First-principles data

Calculations on a vacancy on the C sublattice near the nitrided SiO2/4H-SiC interface on the polar faces (1.3 Å into the 4H-SiC from interface 1, the Si face, (0001), of 4H-SiC against nitrided SiO2, at a site bonded to 4 Si) with TASK (remark: one site in one model; the same calculation in HSE06 missed its lab check) yield an ε(0/-1) − E_VBM, 4H-SiC of 2.61 eV and an ε(-1/-2) − E_VBM, 4H-SiC of 2.63 eV. With TASK, we obtain for an extra carbon atom in an interstitial position near the Al2O3/SiC(0001) boundary (4H polytype) (0.5 Å deep in amorphous Al2O3, counted from interface 2 (C face (000-1) of 4H-SiC), coordinated by 1 C and 3 Si at charge +2, by 2 Al, 1 C and 1 Si at charge -4) (remark: one site in one model; includes a wider rearrangement of the stack; involves a charge that breaks a bond of the interface's own; not converged with the cell's size; the same calculation in HSE06 missed its lab check) an ε(0/-2) − E_VBM, 4H-SiC of 0.99 eV and an ε(-2/-3) − E_VBM, 4H-SiC of 2.59 eV.